Computed values

crystal	symmetry	functional	remark	result
KCdSbI5Br	P1	HISS	doubtful	hole mass (harmonic mean over directions) 2.563 m_e
KAgSO4	I-4	DFT (PBEsol)	doubtful: two programs disagree under PBEsol	hole mass (harmonic mean over directions) 7.295 m_e
MgCdSi2Sb2P2	C2	r2SCAN meta-GGA	-	hole mass (harmonic mean over directions) 0.242 m_e; highest zone-centre vibration of the computed cell 434.4 cm⁻¹; energy of mixing from MgCdSi2P4 and MgCdSi2Sb4 in the I-4 structure 55.30 meV/atom
Ca4N2HI	R-3m	DFT (PBEsol)	-	hole mass (harmonic mean over directions) 0.543 m_e; shear modulus (Hill average) 38.32 GPa; Young's modulus (Hill average) 93.32 GPa; elastic constant C11 131.8 GPa; elastic constant C12 36.27 GPa
Na2TiWN4	I-4	DFT (PBEsol)	doubtful	hole mass (harmonic mean over directions) 1.290 m_e
Pt2Si2S5O	Cm	HSE06 hybrid DFT	-	hole mass (harmonic mean over directions) 1.137 m_e
K2PtS2	Cmc2_1	DFT (PBEsol)	doubtful	hole mass (harmonic mean over directions) 1.839 m_e
CdHgZn2S4	I-42m	r2SCAN+D3(BJ)	-	hole mass (harmonic mean over directions) 0.328 m_e
Ti2Ru3P2	R3m	mTASK	-	hole mass (harmonic mean over directions) 0.318 m_e
Ba4In2AlGaO10	Imm2	AM05	doubtful	hole mass (harmonic mean over directions) 0.700 m_e
B4P2AsSb	R3m	OFR2	-	hole mass (harmonic mean over directions) 0.295 m_e
FrLaS2	P6_3/mmc	LAK	-	hole mass (harmonic mean over directions) 1.080 m_e